Crystal, Symmetry, Functional, Mean Sc–neighbor distance (8 nearest neighbors) [Å], Mean Zr–neighbor distance (8 nearest neighbors) [Å]
Zr3Sc5Fe2Co6, C2, r²SCAN, 2.737, 2.725